- gaseous TaBr2, name: tantalum dibromide: G0W0@ωB97X-D3(BJ)//ωB97X-D3(BJ) (remark: not checked against measurements; a ground state's spin is unsure) binding energy of occupied level 7 counted down from the HOMO, degenerate levels counted once 23.6 eV, binding energy of occupied level 8 counted down from the HOMO, degenerate levels counted once 24.2 eV
- F-covered monoclinic HfO2(-111), 18.3 F atoms/nm², reaction Hf* + 4 F* + 2 NH3(g) → Hf vacancy + HfF2(NH2)2(g) + 2 HF(g) at a top Hf atom (originally bonded to 6 F; already out on the surface, 6.3 Å from its lattice site), surface: rebuilt, cell area: 1.31 nm²: HSE06-D3(BJ)//r²SCAN+rVV10 (remark: r2SCAN+rVV10 missed its lab check on which materials etch; the surface has many rebuilt forms, and lower ones may exist; the surface is metastable, as it has a lower form) total reaction energy per atom removed 4.72 eV
- gas-phase dissociation MnCp(CO)(PF3)⁻ → MnCp(CO)⁻ + PF3: ωB97M-V//ωB97X-D3(BJ) (remark: not checked against measurements; spin-contaminated) dissociation energy (T = 0 K) 1.82 eV
- Si(100)-(2×1), with one H on each dimer atom, etch step (*Si)2(*SiH)Si• + C2F6(g) → (*Si)2(*SiH)SiF + CF3(CF2)(g) (the dangling bond taking F from C2F6), 1.18 nm² cell: HSE06-D3(BJ)//r²SCAN+rVV10 (remark: not checked against measurements) ΔE_ads prior to reaction (< 0 when bound) -0.20 eV, energy of reaction for infinitely separated reactants and products -0.37 eV, E(adsorbed products) − E(separated reactants) -0.56 eV, desorption energy of the gas-phase product 0.19 eV
- SiHMe3 adsorbed on bare Cu(100), intact molecule, surface coverage 0.99 nm^-2: vdW-DF2 shortest H-Cu bond length between adsorbate and surface 1.84 Å
- hydroxylated w-ZnO(10-10) (3.0 terminal OH, 3.0 bridging OH and 3.0 H2O per nm²), reaction O-H* + BCl3 → O-BCl2* + HCl (first ligand exchange), surface cell area 1.34 nm²: r²SCAN+rVV10 (remark: other bonds change too) B–O distance for the bond formed in the reaction, in the product 1.30 Å
- isolated Al adatom at an Cu-alloyed A-type step edge on Al(111) (Cu in alternate edge sites): GGA-PBEsol (remark: the same calculation in r2SCAN+rVV10 missed its lab check on barriers; the added element's arrangement is assumed) activation energy for adatom hopping on the upper terrace 0.085 eV, barrier to adatom hopping along the ascending step edge, on the lower terrace side 0.459 eV, hopping barrier for interlayer transport down the step, measured from the upper-edge site 0.000 eV, ES barrier for descent by hopping, E_saddle(step) − E_saddle(terrace) 0.009 eV, step-descent barrier by exchange, from the upper step edge 0.000 eV, ESB for descent by exchange (descent transition state relative to terrace transition state) 0.009 eV
- gas-phase ligand-exchange reaction SnCl2 + In(CH3)3 → Sn(CH3)Cl + In(CH3)2Cl: CCSD(T)//ωB97X-D3(BJ) (remark: not checked against measurements) enthalpy change of the reaction at 298 K -7.5 kJ/mol
- IrF6 adsorbed on the mixed aluminum/iridium-terminated (110) face of IrAl already carrying 3.9 aluminum adatoms per square nanometer, 1.02 nm² surface supercell: r²SCAN+rVV10//rev-vdW-DF2 (remark: the same calculation in rev-vdW-DF2 missed its lab check on clean surfaces; an adsorbed state may be short-lived; it may split as it lands) adsorbate binding energy (negative = attractive) -8.40 eV
- a-InZnO (In:Zn = 2:1), O atom (bonded to 5 In; to 4 In without the defect; 2.58 Å from the defect) at interstitial H (charge -1; as H on metal; nearest metals In at 2.0 Å, In at 2.1 Å, In at 2.8 Å, In at 3.0 Å and Zn at 3.0 Å): r²SCAN (remark: not checked against measurements; a learned potential made the glass; usually not the lowest form at this charge; includes a lasting rearrangement of the glass; without the cell's charged background, about 0.2 eV higher per unit of positive charge; with the core hole its sign may differ) O 1s binding energy shift in the initial-state approximation, relative to the O mean in the pristine film 0.31 eV, initial-state O 1s core-level binding energy shift relative to the same atom in the defect-free structure 0.15 eV
- HfB2 (hafnium diboride) in P6/mmm, Fe diffusion by exchange with a vacancy, Hf sublattice, paired with V_Hf, rich limits at the elemental references or the onset of spontaneous vacancy formation, other compounds not considered: RPBE on r²SCAN geometries (remark: the same calculation in r2SCAN missed its lab check; may not be converged with the cell's size; an upper bound; diffusion in real samples may be far faster) Ea for diffusion, equilibrium cv, Hf-rich 9.16 eV, Ea for diffusion, equilibrium cv, B-rich 6.23 eV
- Lu-doped InGaZnO4 (R3m, 6.25% of In sites, 7.7×10²⁰ cm⁻³), host crystal with unmixed Ga and Zn layers at its undoped r2SCAN lattice constants, regularly spaced neutral dopants, without spin-orbit effects: TASK on r²SCAN geometries (remark: the same calculation in HSE06 missed its lab check) computed dopant-induced band-gap change ΔEg between host-derived band edges 0.069 eV
- wurtzite AlN with Be on 4.17% of the cation sites and Sn on 4.17% of the cation sites, stress-free, one quasi-random Al44Be2Sn2N48 cell, lowest unconstrained path found for polarization reversal in 48 formula units: GGA-PBEsol (remark: not checked against measurements) energy barrier to polarisation reversal, ΔEb 88.2 meV per formula unit
- gaseous SiF3(StBu), name: (tert-butanethiolato)trifluorosilane: binary-encounter-Bethe (BEB) theory on Hartree-Fock orbitals with an ωB97M-V threshold (remark: this method missed its lab check) maximum total electron-impact ionization cross section 17.7 Å²
- one additional Co atom in normal-density a-SiO2 (bond-switching model), for q = +2, averaged over cells with only the lowest-energy site of each counted: r²SCAN (remark: the glass is a bond-switching model) Co Bader charge 1.42 e, total spin magnetic moment 3 Bohr magnetons
- 4H-SiC in P63mc, F on C's site next to vanadium (V, which isn't a vacancy) on Si's site, 4H polytype, charge +3, spin 1/2, on the quasi-cubic site of C and the quasi-cubic site of Si, about C1 symmetry, nucleus: C with 3 Si at 1.86 to 1.87 Å and 1 V at 1.96 Å, 1.96 Å from the atom with the most spin: DD-PBE0 on HSE06 geometries ¹³C Fermi contact term a -12.5 MHz, anisotropic ¹³C HFC A_aniso (A∥ = A_iso + 2A_aniso) 3.66 MHz, N↑ − N↓ in the atom's Voronoi cell 0.024 electrons
- a shorted capacitor of polar (Pca21) Hf0.5Zr0.5O2 (111) between Ir(111) electrodes, 6 cation planes thick, ordered alloy, fcc Ir strained to fit the film, abrupt single-domain model, polarization counted from cubic fluorite, with 1/2 O added and 1/2 H added for each outermost cation at its top interface, polarized away from the top interface, at the interface that the polarization points away from: r²SCAN+rVV10 (remark: not checked against measurements) N_contacts/A for O(film)–Ir(electrode) 11.0 per nm², smallest interatomic separation between film-side O and electrode-side Ir 1.98 Å, avg. contact length, film O to electrode Ir 2.14 Å, N_contacts/A for Hf(film)–Ir(electrode) 2.2 per nm², smallest interatomic separation between film-side Hf and electrode-side Ir 3.55 Å, avg. contact length, film Hf to electrode Ir 3.55 Å
- pristine molybdenum (110) substrate, C atom (bonded to 3 H and C; one of 8 alike) of intact adsorbed Ta(NtBu)(NEt2)3, coverage 0.65 × 10¹⁴ cm⁻²: RPBE ΔSCF on r²SCAN+rVV10 geometries (remark: its lab check passed, but had no case like this; the hole is probably overscreened in this small cell; a charge-transfer final state, so the main line may lie higher) C 1s binding energy (referenced to the Fermi level, calibrated to one measured line) 285.37 eV
- diffusion of the interstitial B along the Σ7 (321)[-111] symmetric tilt grain boundary in CsCl-type NiAl: RPBE (remark: not checked against measurements) migration barrier Em, [-111] direction 0.96 eV, migration barrier Em, [1-45] direction 2.10 eV, excess migration barrier over bulk for the easiest direction 0.78 eV, migration barrier in the easiest direction minus the bulk's, plus the segregation energy -1.62 eV
- gaseous Sn(OH)(iPr-amd), name: (N,N'-diisopropylacetamidinato)(hydroxo)tin: ωB97X-D3(BJ) Sn–O interatomic distance 1.997 Å, center-to-ligand Sn-N separation 2.239 Å, angle between two Sn–N bonds 59 °, angle between the Sn–N and Sn–O bonds 95 °
- VN (vanadium nitride) in P-6m2, interstitial Cl atom, Cl pushes one N aside and takes its lattice position, Cl2 atmosphere at 1 bar, barring compound formation: PBEsol on rescaled r²SCAN geometries (remark: not checked against measurements; the lowest interstitial has a host atom off its site, which may take a high barrier to reach; in the undisturbed crystal it would dissolve less, bind to vacancies much more strongly and perhaps move faster; the small cell strains the interstitial, raising its energy) log10 of the chlorine solubility (atoms per host atom) at 100 °C -117.1, log10 of the chlorine solubility (atoms per host atom) at 400 °C -67.0, log10 of the chlorine solubility (atoms per host atom) at 800 °C -43.8
- reaction Co(Me-amd)2* + H* → Co(Me-amd)* + HMe-amd* on Co(0001), HMe-amd: N,N'-dimethylacetamidine, Me-amd: N,N'-dimethylacetamidinate: harmonic transition-state theory on r²SCAN+rVV10//rev-vdW-DF2 (remark: the same calculation in rev-vdW-DF2 missed its lab check on barriers; its magnetic state may differ from rev-vdW-DF2's) log10 k_fwd (s⁻¹ per site, unit coverages) at 200 °C -3.4, log10 k_fwd (s⁻¹ per site, unit coverages) at 300 °C -0.2, log10 k_fwd (s⁻¹ per site, unit coverages) at 400 °C 2.1, log10 of the reverse rate coefficient in s⁻¹ per surface site at 300 °C, for unit coverages of the reacting species 2.0
- Ru (ruthenium) in P6_3/mmc, Y on a lattice site: PBEsol on r²SCAN geometries (remark: not checked against measurements) E_sol(Y) vs. bulk Y 1.40 eV
- (101) surface of α-cristobalite SiO2 with 4.9 Q³ silanols/nm², band of the Si-O stretch of OH bonded to Hf and Si (one mode per cell) at the reacting site after the step O-HfBr3* + NH3 → O-HfBr2(NH2)* + HBr (earlier: HfBr4 binds at O-H and loses Br as HBr), 1.6 nm² supercell: GGA-PBEsol (remark: not checked against measurements; another conformer than in r2SCAN+rVV10; the product may have lower forms) infrared intensity I⊥ (per cell, field perpendicular to the surface plane) 58 km/mol
- hydroxylated h-La2O3(0001) with 10.0 OH nm⁻², Cl atom (bonded to La of the surface; accepting 4 H bonds from O) of reacted SiCl4 (split into Cl3Si (on O) and Cl (on La)), coverage 0.83 × 10¹⁴ cm⁻²: PBEsol ΔSCF on r²SCAN+rVV10 geometries (remark: its lab check passed, but had no case like this; one of several forms of this termination; the surface is metastable, as it has a lower form; other products may be lower; a little less sure, as it converged slowly) EB(Cl 2p3/2) (adsorbate-free surface E_vac = 0, calibrated to one experimental line) 201.19 eV
- the gas-phase ion-pair formation e⁻ + HiPr-fmd → CH3CHNHCHNCH(CH3)2⁺ + CH3⁻ + e⁻, parent molecule: N,N'-diisopropylformamidine: CCSD(T)//ωB97X-D3(BJ) (remark: not checked against measurements) thermochemical threshold Eth(0 K) 9.13 eV
- second intermediate in the aqueous cleavage of the Ge-Ge bond of Ge(GeH3)(OH)2-GeH3 (a cluster model of germanium) by HF2⁻, 1 further explicit water, etchant at 1 mol/L, associative path; at this point: with the bond broken and a new group on the center: ωB97M-V/SMD//B3LYP-D4 IAO charge on the central Ge atom 1.39 e, leaving-germanium IAO charge -0.38 e, new-bond Ge–F Wiberg index 0.61
- intermediate of the gas-phase ligand exchange AlH(CH3)2 + Al(N(CH3)2)3 → Al(N(CH3)2)(CH3)2 + AlH(N(CH3)2)2, singlet, with both the reactant and the product bonds: ωB97X-D3(BJ) ΔS with respect to the free reactants at 298 K and 1 bar -183.4 J/(mol K), Al-Al bond length, additional bond between the reaction partners 2.66 Å, Al–Al Mayer bond order (additional bond between the reactants) 0.16, q_Hirshfeld (first reactant fragment) -0.05 e
- paraguanajuatite (bismuth selenide), interstitial Ti atom: r²SCAN+rVV10 with HSE06 band edges (remark: a lower state may be missing; a charge may not be stable; this method missed its lab check on levels) zero-phonon line energy E_ZPL for capture of an electron by the defect with charge +4 0.51 eV
- TiAlN2 in I4_1/amd, interstitial Nb atom, ordered phase of the alloy: PBEsol on r²SCAN geometries (remark: not checked against measurements; it pushes an atom of Al off its site) E_sol(Nb) vs. bulk Nb 8.35 eV
- vitreous GeSe2, reaction Ge-Se + H2S → Ge-SH + H-Se of one molecule with one Ge-Se bond, for one 2.44 Å Ge–Se bond chosen for its low-energy transition state, attacked Ge coordinated by 2 Se, leaving Se by 2 Ge, Ge–Se–Ge angle 94°: PBE0-D3(BJ) on r²SCAN+rVV10 geometries (remark: barely checked against measurements; a learned potential made the glass; probably about 0.2 eV too low, to judge by coupled cluster on molecules; the attacked bond doesn't fully break) transition-state energy relative to the gas-phase molecule and pristine glass 0.34 eV, activation energy relative to the molecule's lowest-energy state next to the bond 0.64 eV
- AlCl3 adsorbed on Ni(111): RPBE//rev-vdW-DF2 (remark: the same calculation in rev-vdW-DF2 missed its lab check; some starts fell apart, so it may be short-lived) adsorbate binding energy (negative = attractive) -0.68 eV, formation energy referenced to solid Al and gas-phase HCl and H2 -3.57 eV